Computed values

Calculations on the reaction GaCH3(g) + H* → GaH(CH3)* (insertion in a surface bond) at a surface In atom on H-covered InN(0001) (H on three top atoms in four, 1.30 nm² cell) with transition-state theory on RPBE//r2SCAN+rVV10 (remark: not checked against measurements) yield a log10 of the rate constant of crossing the barrier in s⁻¹ (from the adsorbed state, 400 °C) of 6.4, a log10 of the rate constant of crossing the barrier in s⁻¹ (from the adsorbed state, 550 °C) of 7.6 and a log10 of the rate constant of crossing the barrier in s⁻¹ (from the adsorbed state, 700 °C) of 8.4.
With transition-state theory on HSE06-D3(BJ)//r2SCAN+rVV10 with a ωB97M-V cluster correction, we obtain for the reaction Si3H8(g) → SiH(SiH3)2* + H* (dissociative adsorption) at two bonded surface atoms (bare Si and bare Si) on otherwise H-covered Si(110) (1.25 nm² cell) (remark: r2SCAN+rVV10 missed its lab check on barriers) a log10 of the rate constant of crossing the barrier in s⁻¹ (from the adsorbed state, 800 °C) of 10.4 and a log10 of the rate constant of crossing the barrier in s⁻¹ (from the adsorbed state, 1000 °C) of 10.7.
With transition-state theory on HSE06-D3(BJ)//r2SCAN+rVV10, we obtain for the etch step (*O)3Si(CH3) + HF(g) + NH3(g) → (*O)2SiF(CH3) + *OH + NH3(g) (HF breaking the Si-O back bond, with NH3 as the proton's relay) on amorphous SiO<sub>2</sub> with 4.1 × 10¹⁴ Si-CH<sub>3</sub> groups/cm² (reacting Si initially has nearest neighbors O at 1.61, 1.64 and 1.66 Å and C at 1.84 Å and loses its bond to the one at 1.66 Å, 1.45 nm² cell) (remark: r2SCAN+rVV10 missed its lab check on barriers; may include the release of crowding strain; one patch of a glass that a learned potential made; one site of one small amorphous model) a log10 of the rate constant of crossing the barrier in s⁻¹ (from the adsorbed state, 25 °C) of 2.8, a log10 of the rate constant of crossing the barrier in s⁻¹ (from the adsorbed state, 250 °C) of 6.6 and a log10 of the rate constant of crossing the barrier in s⁻¹ (from the adsorbed state, 600 °C) of 8.5.
Calculations on the reaction SiH2Cl* → SiH2* + Cl* (decomposition of an adsorbed fragment; the group's Cl moves to a surface Si atom that is three or more bonds from its site, and its Si atom bonds to a surface Si atom that is two bonds from its site) at the two atoms of one dimer (Si-SiH2Cl and Si-Cl) on otherwise pristine Si(001)-2×1 surface except for one Ge atom located just underneath the site (surface supercell of 2.36 nm²) with transition-state theory on r2SCAN+rVV10 (remark: this method missed its lab check on barriers; a state with two lone dangling bonds may have a lower, spin-polarized form) yield a log10 of the rate constant of crossing the barrier in s⁻¹ (400 °C) of 7.3, a log10 of the rate constant of crossing the barrier in s⁻¹ (600 °C) of 8.4, a log10 of the rate constant of crossing the barrier in s⁻¹ (800 °C) of 9.0 and a log10 of the rate constant of crossing the barrier in s⁻¹ (1000 °C) of 9.5.
Calculations on the etch step (*N)2(*NH)SiF + HF(g) + H2O(g) → (*N)2SiF2···*NH2 + H2O(g) (HF adding across the Si-N back bond (to *NH), with H2O as the proton's relay) on β-Si<sub>3</sub>N<sub>4</sub>(0001) surface with 6.0 OH groups and 6.0 NH groups per nm² (in-plane cell area of 1.50 nm²) with transition-state theory on HSE06-D3(BJ)//r2SCAN+rVV10 (remark: r2SCAN+rVV10 missed its lab check on barriers; a higher saddle may lie on the way; a lower path may exist; the surface is metastable, as it has a lower form) yield a log10 of the rate constant of crossing the barrier in s⁻¹ (from the adsorbed state, 25 °C) of -19.0, a log10 of the rate constant of crossing the barrier in s⁻¹ (from the adsorbed state, 250 °C) of -6.3 and a log10 of the rate constant of crossing the barrier in s⁻¹ (from the adsorbed state, 600 °C) of 0.4.
With transition-state theory on RPBE//r2SCAN+rVV10, we obtain for the reaction H* + H* → H2(g) (recombinative desorption) at neighbouring atoms of two dimers in one row (Ge-H and Ge-H) on H-covered Ge(001)-2×1, with one Sn atom as the first atom's partner in its dimer (2.56 nm² cell) (remark: r2SCAN+rVV10 missed its lab check on barriers) a log10 of the rate constant of crossing the barrier in s⁻¹ (300 °C) of 1.3, a log10 of the rate constant of crossing the barrier in s⁻¹ (400 °C) of 3.1 and a log10 of the rate constant of crossing the barrier in s⁻¹ (500 °C) of 4.4.
With transition-state theory on r2SCAN+rVV10, we obtain for the ligand transfer F* + NbCl5 → Cl* + NbFCl4, which hands Cl to a top Zn atom (originally bonded to 4 F and 1 O) on fluorinated wurtzite ZnO(10-10), with 11.9 F per nm² (1.34 nm² cell) (remark: this method missed its lab check on barriers; a higher saddle may lie on the way; a ligand has nearly transferred in the adsorbed state; a lower path may exist; much of the barrier may be the way back from a partly reacted state; the products lie above the transition state; the surface is metastable, as it has a lower form) a log10 of the rate constant of crossing the barrier in s⁻¹ (from the adsorbed state, 150 °C) of 9.3, a log10 of the rate constant of crossing the barrier in s⁻¹ (from the adsorbed state, 250 °C) of 10.0 and a log10 of the rate constant of crossing the barrier in s⁻¹ (from the adsorbed state, 350 °C) of 10.4.
With transition-state theory on r2SCAN+rVV10, we obtain for the reaction SiH3* + H* → SiH2* + H2(g) (elimination from an adsorbed fragment; the group's H leaves with the other site's H, and its Si atom bonds to that site) at two neighbouring atoms of a step's edge (C-SiH3 and C-H) on otherwise H-covered 4H-SiC(0001) with bilayer steps (2.62 nm² cell) (remark: not checked against measurements) a log10 of the rate constant of crossing the barrier in s⁻¹ (from the start of the path, 1100 °C) of 1.4, a log10 of the rate constant of crossing the barrier in s⁻¹ (from the start of the path, 1350 °C) of 3.3 and a log10 of the rate constant of crossing the barrier in s⁻¹ (from the start of the path, 1600 °C) of 4.7.
With transition-state theory on rev-vdW-DF2//r2SCAN+rVV10, we obtain for the reaction Br* + H* → HBr (ligand's removal by adsorbed hydrogen; following HBr → Br* + H*) on clean Ir(111) (surface supercell of 1.02 nm²) (remark: not checked against measurements; the products lie above the transition state) a log10 of the rate constant of crossing the barrier in s⁻¹ (100 °C) of -4.5, a log10 of the rate constant of crossing the barrier in s⁻¹ (200 °C) of -0.6, a log10 of the rate constant of crossing the barrier in s⁻¹ (300 °C) of 1.9 and a log10 of the rate constant of crossing the barrier in s⁻¹ (400 °C) of 3.7.
With transition-state theory on rev-vdW-DF2//r2SCAN+rVV10, we obtain for the reaction H* + H* → H2(g) (recombinative desorption) at two bonded surface atoms (Ga-H and N-H) on otherwise clean GaN(10-10), with one In atom in the nearest like top site that isn't bonded to the site (surface supercell of 1.32 nm²) (remark: r2SCAN+rVV10 missed its lab check on barriers) a log10 of the rate constant of crossing the barrier in s⁻¹ (700 °C) of 1.7, a log10 of the rate constant of crossing the barrier in s⁻¹ (900 °C) of 3.7 and a log10 of the rate constant of crossing the barrier in s⁻¹ (1100 °C) of 5.2.
With transition-state theory on ωB97M-V//r2SCAN+rVV10, we obtain for the reaction OH* + H* → O* + H2(g) (elimination from an adsorbed fragment; the group's H leaves with the other site's H) at two neighbouring top atoms (Ga-OH and Ga-H) on H/GaN(0001), with the reaction site excluded from the H coverage (three-quarters of the surface atoms H-terminated, A = 1.05 nm² per cell) (remark: not checked against measurements; the surface rearranged as it relaxed) a log10 of the rate constant of crossing the barrier in s⁻¹ (700 °C) of 4.0, a log10 of the rate constant of crossing the barrier in s⁻¹ (900 °C) of 5.4 and a log10 of the rate constant of crossing the barrier in s⁻¹ (1100 °C) of 6.4.
Calculations on the reaction Cl* + H* → HCl(g) (recombinative desorption) at the two atoms of one dimer (Si-Cl and Si-H) on otherwise clean Si(001)-2×1 with one As atom occupying the closest equivalent top site that is not bonded to the site (surface supercell of 2.36 nm²) with transition-state theory on HSE06-D3(BJ)//r2SCAN+rVV10 (remark: r2SCAN+rVV10 missed its lab check on barriers; the products lie above the transition state; the saddle may be that of another motion) yield a log10 of the rate constant of crossing the barrier in s⁻¹ (400 °C) of -5.5, a log10 of the rate constant of crossing the barrier in s⁻¹ (600 °C) of -0.8, a log10 of the rate constant of crossing the barrier in s⁻¹ (800 °C) of 2.1 and a log10 of the rate constant of crossing the barrier in s⁻¹ (1000 °C) of 4.1.
With transition-state theory on rev-vdW-DF2//r2SCAN+rVV10, we obtain for the reaction SiH2Cl* → SiH2* + Cl* (further dissociation; following SiH2Cl2 → SiH2Cl* + Cl*; the grafted Si is bonded to three Rh of the surface) on clean Rh(111) (surface supercell of 0.99 nm²) (remark: not checked against measurements; its electronic state is in doubt; r2SCAN+rVV10's magnetism here may be an artefact) a log10 of the rate constant of crossing the barrier in s⁻¹ (from the start of the path, 100 °C) of 11.9.
With transition-state theory on HSE06-D3(BJ)//r2SCAN+rVV10, we obtain for the ligand transfer F* + HCOOH → HCOO* + HF, which hands HCOO to the added Al atom (originally bonded to 5 F) on α-AlF<sub>3</sub> (01-12) surface with one additional AlF<sub>3</sub> unit on it (cell area 1.92 nm²) (remark: r2SCAN+rVV10 missed its lab check on barriers; a higher saddle may lie on the way; a lower path may exist; the barrier may be largely the molecule's release from another site; the products lie above the transition state) a log10 of the rate constant of crossing the barrier in s⁻¹ (from the adsorbed state, 150 °C) of -11.1, a log10 of the rate constant of crossing the barrier in s⁻¹ (from the adsorbed state, 250 °C) of -6.3 and a log10 of the rate constant of crossing the barrier in s⁻¹ (from the adsorbed state, 350 °C) of -3.1.
With transition-state theory on r2SCAN+rVV10, we obtain for the reaction O-H* + HfCl4 → O-HfCl3* + HCl (first ligand exchange) on Ge(100)-2×1 covered by OH and H (one each per dimer), same-side OH arrangement along the dimer row (surface supercell of 1.28 nm²) (remark: this method missed its lab check on barriers) a log10 of the rate constant of crossing the barrier in s⁻¹ (from the adsorbed state, 100 °C) of 2.6, a log10 of the rate constant of crossing the barrier in s⁻¹ (from the adsorbed state, 200 °C) of 4.8, a log10 of the rate constant of crossing the barrier in s⁻¹ (from the adsorbed state, 300 °C) of 6.2 and a log10 of the rate constant of crossing the barrier in s⁻¹ (from the adsorbed state, 400 °C) of 7.2.
Calculations on the reaction O-H* + AlMe2Cl → O-AlMeCl* + CH4 (first ligand exchange) on hydroxylated alpha-Al<sub>2</sub>O<sub>3</sub> (0001) surface with 15.3 bridging OH groups per square nanometre (surface supercell of 1.37 nm²) with transition-state theory on HSE06-D3(BJ)//r2SCAN+rVV10 (remark: r2SCAN+rVV10 missed its lab check on barriers) yield a log10 of the rate constant of crossing the barrier in s⁻¹ (from the adsorbed state, 100 °C) of 4.9, a log10 of the rate constant of crossing the barrier in s⁻¹ (from the adsorbed state, 200 °C) of 6.5, a log10 of the rate constant of crossing the barrier in s⁻¹ (from the adsorbed state, 300 °C) of 7.6 and a log10 of the rate constant of crossing the barrier in s⁻¹ (from the adsorbed state, 400 °C) of 8.3.